{"compound": "α-cristobalite SiO2(101) surface with 4.9 single silanol groups per nm²", "system": "band of the Si-O stretch of O bonded to Hf and Si (mixed with the Hf-O stretch of O bonded to Hf and Si; one mode per cell) at the reacting site before the step O-HfI3* + H2S → O-HfI2(SH)* + HI (earlier: HfI4 binds at O-H and loses I as HI), 1.6 nm² surface cell", "method": "rev-vdW-DF2", "remark": "not checked against measurements", "IR intensity per cell from the dynamic dipole normal to the surface [km/mol]": 400}
{"compound": "adsorbate-free Al(111)", "system": "band of the skeletal bend at C bonded to O and Ru (mixed with the skeletal bend at Ru bonded to three Al and six C; the 3rd highest in wavenumber of 3 such; one mode per cell) at the reacting site after the step Ru(dmbd)(CO)3 → Ru(dmbd)(CO)2* + CO* (dmbd = 2,3-dimethylbutadiene), 1.1 nm² surface cell", "method": "r2SCAN+rVV10", "remark": "not checked against measurements; the product may have lower forms", "IR intensity per cell from the dynamic dipole normal to the surface [km/mol]": 0.1}
{"compound": "β-Si3N4(0001) (NH2: 6.0 nm⁻², NH: 6.0 nm⁻²)", "system": "band of the antisymmetric deformation of CH3 bonded to N (mixed with the antisymmetric deformation of CH3 bonded to C; 4 modes per cell) at the reacting site after the step N-H* + Mo(NtBu)2(NMe2)2 → N-Mo(NtBu)2(NMe2)* + HNMe2, 1.5 nm² surface cell", "method": "r2SCAN+rVV10", "remark": "not checked against measurements; the product may have lower forms", "IR intensity per cell from the dynamic dipole normal to the surface [km/mol]": 7.0}
{"compound": "adsorbate-free Ir(111)", "system": "band of the antisymmetric C-H stretch of CH3 bonded to Si (6 modes per cell) at the reacting site before the step SiMe3* → SiMe2* + Me* (earlier: SiMe3(NMe2) dissociates at its bond to NMe2), 1.0 nm² surface cell", "method": "rev-vdW-DF2", "remark": "not checked against measurements", "IR intensity per cell from the dynamic dipole normal to the surface [km/mol]": 20}
{"compound": "clean InAs(110) slab", "system": "band of the antisymmetric deformation of CH3 bonded to N (3 modes per cell) at the reacting site after the step SiMe3(NMe2) → SiMe3* + NMe2*, 1.6 nm² surface cell", "method": "PBEsol", "remark": "not checked against measurements; the product may have lower forms", "IR intensity per cell from the dynamic dipole normal to the surface [km/mol]": 3.5}
{"compound": "amorphous HfO2 with 6.7 F per nm²", "system": "band of the antisymmetric Hf-O stretch of O bonded to three Hf (mixed with the Hf-F stretch of F bonded to Hf; one mode per cell), 1.2 nm² cell", "method": "PBEsol", "remark": "not checked against measurements; one small patch, and a learned potential made the glass", "IR intensity per cell from the dynamic dipole normal to the surface [km/mol]": 3.2}
{"compound": "clean GaN(10-10) slab", "system": "band of the Ga-N stretch of N bonded to two C and Ga (mixed with the antisymmetric Ga-N stretch of N bonded to three Ga and Si; one mode per cell) at the reacting site after the step SiMe3(NMe2) → SiMe3* + NMe2*, 1.0 nm² surface cell", "method": "rev-vdW-DF2", "remark": "not checked against measurements; the product may have lower forms", "IR intensity per cell from the dynamic dipole normal to the surface [km/mol]": 0.7}
{"compound": "bare Mo(110)", "system": "band of the bend of CH bonded to two C and three Mo (mixed with the bend of CH bonded to two C, Mo and Pt; the 3rd highest in wavenumber of 4 such; 2 modes per cell) at the reacting site after the step Pt(MeCp)Me3 → Pt(MeCp)Me2* + Me*, 1.1 nm² cell", "method": "r2SCAN+rVV10", "remark": "not checked against measurements; other bonds also changed, which the equation doesn't show; the product may have lower forms", "IR intensity per cell from the dynamic dipole normal to the surface [km/mol]": 0.1}